Calculated properties

DFT (LDA) run on polar orthorhombic (Pca21) HfO2 with Al on 12.5% of the cation sites, Si on 6.25% of the cation sites and compensating vacancies on 3.12% of the O sites, stress-free, one quasi-random Hf26Al4Si2O62 cell, single domain, axis 1 the long one and 3 along the polarization as counted from fluorite (remark: not checked against measurements) finished: e33 = -1.71 C m⁻², e31 = 0.28 C m⁻², e32 = -1.56 C m⁻², e15 = -0.06 C m⁻², e24 = 1.29 C m⁻²